First-principles data

| formula | symmetry | functional | result |
|---|---|---|---|
| Ba2LaIn4B4N4 | P-6m2, #187 | GGA-PBEsol | mean linear thermal expansion at 300 K in the full quasi-harmonic approximation by PBEsol 16.8 10⁻⁶/K; share of the positive part of the expansion at 300 K that modes with a negative Grüneisen parameter cancel, by PBEsol 0.00 %; lowest thermal expansion in any direction at 300 K by PBEsol -0.7 10⁻⁶/K; highest thermal expansion in any direction at 300 K by PBEsol 43.9 10⁻⁶/K |
| Ti10SiSb5 | I422, #97 | GGA-PBEsol | mean linear thermal expansion at 300 K in the full quasi-harmonic approximation by PBEsol 10.3 10⁻⁶/K; share of the positive part of the expansion at 300 K that modes with a negative Grüneisen parameter cancel, by PBEsol 0.00 % |